amorphous indium-zinc oxide (1:2 In:Zn), O atom (bonded to 3 Zn; 3.24 Å from the defect) at interstitial H (charge -1; as H on metal; nearest metals Zn at 1.6 Å, Zn at 1.7 Å, Zn at 3.2 Å, Zn at 3.2 Å and Zn at 3.2 Å) / HSE06 on r²SCAN geometries (remark: such values missed their lab check; a learned potential made the glass; usually not the lowest form at this charge) / nuclear quadrupole coupling constant C_Q of ¹⁷O: 4.60 MHz
In-Ga-Zn oxide (amorphous, 2:1:2 metal atomic ratio), O atom (bonded to 2 In and 1 Ga; 3.55 Å from the defect) at interstitial H (charge +1; as a hydroxyl; nearest metals Ga at 2.5 Å, Ga at 2.5 Å, Zn at 2.6 Å, In at 2.7 Å and In at 2.7 Å) / r²SCAN (remark: such values missed their lab check; a learned potential made the glass; includes a lasting rearrangement of the glass) / nuclear quadrupole coupling constant C_Q of ¹⁷O: 4.96 MHz / electric field gradient asymmetry parameter: 0.61
amorphous In-Ga-Zn oxide (In:Ga:Zn = 5:1:6), O atom (bonded to 2 In and 2 Zn at 1.97 to 2.24 Å), defect-free, quenched sample 6 / r²SCAN (remark: such values missed their lab check; a learned potential made the glass) / nuclear quadrupole coupling constant C_Q of ¹⁷O: 1.88 MHz / electric field gradient asymmetry parameter: 0.81
amorphous gallium-zinc oxide (2:1 Ga:Zn), O atom (bonded to 3 Ga and 1 Zn; to 2 Ga and 1 Zn without the defect; 3.51 Å from the defect) at an O vacancy (charge +2; the missing O was bonded to 2 Ga and 1 Zn; nearest metals Zn at 2.2 Å, Ga at 2.9 Å, Ga at 3.4 Å, Ga at 3.4 Å and Zn at 3.4 Å) / LAK on r²SCAN geometries (remark: such values missed their lab check; a learned potential made the glass; includes a lasting rearrangement of the glass) / nuclear quadrupole coupling constant C_Q of ¹⁷O: 2.17 MHz
amorphous gallium-zinc oxide (1:5 Ga:Zn), O atom (bonded to 4 Zn; 3.55 Å from the defect) at an O vacancy (charge 0; the missing O was bonded to 2 Ga and 1 Zn; nearest metals Ga at 1.6 Å, Ga at 1.8 Å, Zn at 2.5 Å, Zn at 3.0 Å and Zn at 3.4 Å) / LAK on r²SCAN geometries (remark: such values missed their lab check; a learned potential made the glass) / nuclear quadrupole coupling constant C_Q of ¹⁷O: -1.48 MHz
amorphous In-Ga oxide (In:Ga = 2:1), O atom (bonded to 3 In and 1 Ga; 3.35 Å from the defect) at an O vacancy (charge 0; the missing O was bonded to 3 In; nearest metals In at 1.6 Å, In at 1.9 Å, In at 2.3 Å, In at 3.3 Å and In at 3.5 Å) / HSE06 on r²SCAN geometries (remark: such values missed their lab check; a learned potential made the glass) / nuclear quadrupole coupling constant C_Q of ¹⁷O: -4.15 MHz
amorphous gallium-zinc oxide (1:1 Ga:Zn), O atom (neighbours Ga at 1.81 Å (which has 4 O), Zn at 1.89 Å (4 O), Ga at 1.90 Å (3 O); 2.96 Å from the defect) at an O vacancy (charge 0; the missing O was bonded to 1 Ga and 2 Zn; nearest metals Ga at 1.5 Å, Zn at 1.8 Å, Zn at 2.1 Å, Ga at 2.8 Å and Ga at 3.3 Å) / LAK on r²SCAN geometries (remark: such values missed their lab check; a learned potential made the glass) / nuclear quadrupole coupling constant C_Q of ¹⁷O: 4.93 MHz / electric field gradient asymmetry parameter: 0.51
In-Ga-Zn oxide (amorphous, 3:1:2 metal atomic ratio), O atom (neighbours Zn at 1.97 Å (which has 4 O), In at 2.10 Å (6 O), In at 2.19 Å (4 O), In at 2.42 Å (7 O); 3.58 Å from the defect) at an O vacancy (charge 0; the missing O was bonded to 3 In and 1 Ga; nearest metals In at 1.9 Å, In at 2.1 Å, In at 2.3 Å, Ga at 2.9 Å and Zn at 3.3 Å) / HSE06 on r²SCAN geometries (remark: such values missed their lab check; a learned potential made the glass) / nuclear quadrupole coupling constant C_Q of ¹⁷O: 2.41 MHz / electric field gradient asymmetry parameter: 0.51
amorphous In-Ga oxide (In:Ga = 1:5), O atom (bonded to 1 In and 2 Ga; 2.79 Å from the defect) at an O vacancy holding one H (charge -1; as H on metal; the missing O was bonded to 1 In and 2 Ga; nearest metals In at 1.9 Å, Ga at 2.0 Å, Ga at 2.8 Å, Ga at 3.5 Å and Ga at 3.6 Å) / LAK on r²SCAN geometries (remark: such values missed their lab check; a learned potential made the glass; it may ionize in a larger cell; metals trap two of the electrons, and in HSE06 such forms are almost never as stable as charge +1) / nuclear quadrupole coupling constant C_Q of ¹⁷O: 5.31 MHz
amorphous Ga-Zn oxide (Ga:Zn = 5:1), O atom (bonded to 3 Ga; 3.28 Å from the defect) at interstitial H (charge -1; as a hydroxyl; nearest metals Zn at 2.3 Å, Ga at 2.3 Å, Ga at 2.4 Å, Ga at 2.7 Å and Ga at 3.0 Å) / r²SCAN (remark: such values missed their lab check; a learned potential made the glass; metals trap two of the electrons; includes a lasting rearrangement of the glass) / nuclear quadrupole coupling constant C_Q of ¹⁷O: 5.51 MHz / electric field gradient asymmetry parameter: 0.12
In-Ga-Zn oxide (amorphous, 1:4:1 metal atomic ratio), O atom (bonded to 1 In and 2 Ga; to 2 In and 2 Ga without the defect; 2.36 Å from the defect) at interstitial H (charge -1; as a hydroxyl; nearest metals Ga at 2.5 Å, Zn at 2.7 Å, In at 2.7 Å, Ga at 3.0 Å and In at 3.0 Å) / LAK on r²SCAN geometries (remark: such values missed their lab check; a learned potential made the glass; it may ionize in a larger cell; metals trap two of the electrons, and in HSE06 such forms are almost never as stable as charge +1; includes a lasting rearrangement of the glass) / nuclear quadrupole coupling constant C_Q of ¹⁷O: 4.58 MHz
melt-quenched amorphous InGaZnO₄ (quench rate 270 K/ps), O atom (bonded to 2 Ga and 1 Zn; 2.90 Å from the defect) at an O vacancy with one H 2.1 Å away (charge -1; as H on metal; the missing O was bonded to 1 Ga and 3 Zn; the metals nearest to the vacant site are Ga at 1.7 Å, Zn at 1.8 Å, Zn at 2.0 Å, Zn at 2.6 Å and Zn at 2.7 Å) / LAK on r²SCAN geometries (remark: such values missed their lab check; a learned potential made the glass; it may ionize in a larger cell; metals trap two of the electrons, and in HSE06 such forms are almost never as stable as charge +1; includes a lasting rearrangement of the glass) / nuclear quadrupole coupling constant C_Q of ¹⁷O: 4.47 MHz
amorphous indium-zinc oxide (1:5 In:Zn), O atom (bonded to 4 Zn; 3.49 Å from the defect) at interstitial H (charge +1; as a hydroxyl; nearest metals Zn at 2.4 Å, Zn at 2.5 Å, Zn at 2.5 Å, Zn at 2.6 Å and Zn at 2.6 Å) / r²SCAN (remark: such values missed their lab check; a learned potential made the glass; includes a lasting rearrangement of the glass) / nuclear quadrupole coupling constant C_Q of ¹⁷O: -0.91 MHz / electric field gradient asymmetry parameter: 0.75
Ga₂O₃ in the amorphous phase, O atom (bonded to 3 Ga; 2.86 Å from the defect) at an O vacancy holding one H (charge +1; as H on metal; the missing O was bonded to 3 Ga; nearest metals Ga at 1.6 Å, Ga at 2.8 Å, Ga at 3.0 Å, Ga at 3.1 Å and Ga at 3.3 Å) / LAK on r²SCAN geometries (remark: such values missed their lab check; a learned potential made the glass) / nuclear quadrupole coupling constant C_Q of ¹⁷O: 4.51 MHz
In-Ga-Zn oxide (amorphous, 1:1:2 metal atomic ratio), O atom (bonded to 1 In and 2 Zn; 3.39 Å from the defect) at an O vacancy (charge 0; the missing O was bonded to 1 In and 2 Zn; nearest metals Zn at 1.6 Å, Zn at 1.6 Å, In at 2.1 Å, Zn at 2.8 Å and In at 3.0 Å) / LAK on r²SCAN geometries (remark: such values missed their lab check; a learned potential made the glass) / nuclear quadrupole coupling constant C_Q of ¹⁷O: 4.54 MHz
amorphous indium-gallium oxide (3:1 In:Ga), O atom (bonded to 2 In and 1 Ga; 2.08 Å from the defect) at an O vacancy (charge 0; the missing O was bonded to 2 In and 2 Ga; nearest metals Ga at 1.7 Å, In at 2.3 Å, Ga at 2.4 Å, In at 2.5 Å and Ga at 3.5 Å) / HSE06 on r²SCAN geometries (remark: such values missed their lab check; a learned potential made the glass; the structure isn't a minimum in HSE06; it may ionize in a larger cell) / nuclear quadrupole coupling constant C_Q of ¹⁷O: 6.80 MHz
amorphous gallium-zinc oxide (1:2 Ga:Zn), O atom (bonded to 1 Ga and 2 Zn; to 1 Ga and 3 Zn without the defect; 1.71 Å from the defect) at interstitial H (charge +1; as a hydroxyl; nearest metals Zn at 2.3 Å, Zn at 2.4 Å, Ga at 2.5 Å, Zn at 2.8 Å and Zn at 3.0 Å) / HSE06 on r²SCAN geometries (remark: such values missed their lab check; a learned potential made the glass) / nuclear quadrupole coupling constant C_Q of ¹⁷O: 3.64 MHz
In-Ga-Zn oxide (amorphous, 2:1:1 metal atomic ratio), O atom (bonded to 2 In and 2 Ga at 1.85 to 2.39 Å), defect-free, quenched sample 8 / HSE06 on r²SCAN geometries (remark: such values missed their lab check; a learned potential made the glass) / nuclear quadrupole coupling constant C_Q of ¹⁷O: -3.13 MHz
amorphous In-Zn oxide (In:Zn = 1:3), O atom (bonded to 2 In and 2 Zn; 2.78 Å from the defect) at an O vacancy holding one H (charge -1; as H on metal; the missing O was bonded to 1 In and 3 Zn; nearest metals Zn at 1.3 Å, In at 2.0 Å, Zn at 2.1 Å, Zn at 2.3 Å and Zn at 3.1 Å) / r²SCAN (remark: such values missed their lab check; a learned potential made the glass; it may ionize in a larger cell; metals trap two of the electrons, and in HSE06 such forms are almost never as stable as charge +1) / nuclear quadrupole coupling constant C_Q of ¹⁷O: 1.66 MHz / electric field gradient asymmetry parameter: 0.75
amorphous indium-zinc oxide (2:1 In:Zn), O atom (bonded to 1 In and 2 Zn; 3.79 Å from the defect) at interstitial H (charge -1; as H on metal; nearest metals Zn at 1.6 Å, Zn at 1.7 Å, In at 2.9 Å, In at 3.3 Å and Zn at 3.6 Å) / r²SCAN (remark: such values missed their lab check; a learned potential made the glass; usually not the lowest form at this charge; includes a lasting rearrangement of the glass; the sign means little, as η is near 1) / nuclear quadrupole coupling constant C_Q of ¹⁷O: -2.48 MHz / electric field gradient asymmetry parameter: 0.90
amorphous In-Ga-Zn oxide (In:Ga:Zn = 4:1:1), O atom (bonded to 4 In; 2.89 Å from the defect) at interstitial H (charge -1; as a hydroxyl; nearest metals Ga at 2.4 Å, In at 2.7 Å, In at 2.7 Å, In at 2.9 Å and In at 3.1 Å) / LAK on r²SCAN geometries (remark: such values missed their lab check; a learned potential made the glass; metals trap two of the electrons, and in HSE06 such forms are almost never as stable as charge +1; includes a lasting rearrangement of the glass) / nuclear quadrupole coupling constant C_Q of ¹⁷O: -2.55 MHz
amorphous indium-gallium oxide (1:2 In:Ga), O atom (bonded to 4 In; 3.64 Å from the defect) at an O vacancy holding two H (charge 0; as two H on metals; the missing O was bonded to 2 Ga; nearest metals Ga at 1.7 Å, Ga at 1.9 Å, Ga at 2.6 Å, In at 3.4 Å and In at 3.5 Å) / LAK on r²SCAN geometries (remark: such values missed their lab check; a learned potential made the glass; includes a lasting rearrangement of the glass) / nuclear quadrupole coupling constant C_Q of ¹⁷O: -2.75 MHz
amorphous In-Ga-Zn oxide (In:Ga:Zn = 3:1:1), O atom (bonded to 1 In and 2 Zn; 3.73 Å from the defect) at interstitial H (charge +1; as a hydroxyl; nearest metals Zn at 2.4 Å, Zn at 2.4 Å, In at 2.7 Å, In at 2.9 Å and Ga at 3.0 Å) / HSE06 on r²SCAN geometries (remark: such values missed their lab check; a learned potential made the glass) / nuclear quadrupole coupling constant C_Q of ¹⁷O: 5.67 MHz
In-Ga-Zn oxide (amorphous, 2:1:3 metal atomic ratio), O atom (bonded to 3 In and 1 Zn at 1.99 to 2.29 Å), defect-free, quenched sample 4 / HSE06 on r²SCAN geometries (remark: such values missed their lab check; a learned potential made the glass) / nuclear quadrupole coupling constant C_Q of ¹⁷O: 2.67 MHz
In-Ga-Zn oxide (amorphous, 2:3:1 metal atomic ratio), O atom (bonded to 1 In and 3 Ga; 3.46 Å from the defect) at an O vacancy (charge +2; the missing O was bonded to 1 In, 2 Ga and 1 Zn; nearest metals Zn at 2.2 Å, Ga at 2.3 Å, Ga at 2.3 Å, In at 2.5 Å and Ga at 3.3 Å) / LAK on r²SCAN geometries (remark: such values missed their lab check; a learned potential made the glass; includes a lasting rearrangement of the glass) / nuclear quadrupole coupling constant C_Q of ¹⁷O: 3.30 MHz
amorphous indium-zinc oxide (1:1 In:Zn), O atom (bonded to 1 In and 3 Zn; 3.14 Å from the defect) at an O vacancy (charge +2; the missing O was bonded to 2 In and 2 Zn; nearest metals Zn at 2.4 Å, In at 2.5 Å, Zn at 2.7 Å, In at 2.8 Å and Zn at 2.9 Å) / r²SCAN (remark: such values missed their lab check; a learned potential made the glass) / nuclear quadrupole coupling constant C_Q of ¹⁷O: -2.61 MHz / electric field gradient asymmetry parameter: 0.80
In-Ga-Zn oxide (amorphous, 1:3:6 metal atomic ratio), O atom (bonded to 1 Ga and 3 Zn at 1.94 to 2.10 Å), defect-free, quenched sample 6 / HSE06 on r²SCAN geometries (remark: such values missed their lab check; a learned potential made the glass) / nuclear quadrupole coupling constant C_Q of ¹⁷O: 6.01 MHz
In-Ga-Zn oxide (amorphous, 5:1:3 metal atomic ratio), O atom (bonded to 2 In and 2 Zn; 3.65 Å from the defect) at an O vacancy holding one H (charge +1; as H on metal; the missing O was bonded to 2 In and 2 Zn; nearest metals Zn at 1.8 Å, In at 2.2 Å, In at 2.2 Å, Zn at 2.9 Å and Zn at 3.5 Å) / HSE06 on r²SCAN geometries (remark: such values missed their lab check; a learned potential made the glass) / nuclear quadrupole coupling constant C_Q of ¹⁷O: 2.16 MHz
In-Ga-Zn oxide (amorphous, 1:3:2 metal atomic ratio), O atom (bonded to 1 In, 1 Ga and 2 Zn; 3.07 Å from the defect) at an O vacancy (charge +2; the missing O was bonded to 1 In, 1 Ga and 2 Zn; nearest metals Ga at 2.0 Å, Zn at 2.1 Å, Zn at 2.5 Å, In at 2.7 Å and Ga at 3.5 Å) / HSE06 on r²SCAN geometries (remark: such values missed their lab check; a learned potential made the glass; includes a lasting rearrangement of the glass) / nuclear quadrupole coupling constant C_Q of ¹⁷O: 2.28 MHz
In-Ga-Zn oxide (amorphous, 10:1:1 metal atomic ratio), O atom (bonded to 3 In; 3.87 Å from the defect) at interstitial H (charge +1; as a hydroxyl; nearest metals In at 2.7 Å, In at 2.7 Å, In at 2.9 Å, Zn at 3.1 Å and In at 3.1 Å) / HSE06 on r²SCAN geometries (remark: such values missed their lab check; a learned potential made the glass) / nuclear quadrupole coupling constant C_Q of ¹⁷O: 5.41 MHz
amorphous indium-zinc oxide (5:1 In:Zn), O atom (bonded to 4 In; 3.36 Å from the defect) at an O vacancy (charge +2; the missing O was bonded to 3 In; nearest metals In at 2.3 Å, In at 2.4 Å, In at 2.4 Å, In at 3.2 Å and In at 3.5 Å) / LAK on r²SCAN geometries (remark: such values missed their lab check; a learned potential made the glass) / nuclear quadrupole coupling constant C_Q of ¹⁷O: 1.79 MHz
In-Ga-Zn oxide (amorphous, 3:2:1 metal atomic ratio), O atom (bonded to 1 In, 2 Ga and 1 Zn at 1.87 to 2.57 Å), defect-free, quenched sample 8 / r²SCAN (remark: such values missed their lab check; a learned potential made the glass) / nuclear quadrupole coupling constant C_Q of ¹⁷O: 2.72 MHz / electric field gradient asymmetry parameter: 0.85